{"formula": "CaHgBr2", "sg": "R-3m", "case": "(11-20) surface, 10.4 Å film", "xc": "LDA", "ionisation energy [eV]": 4.83}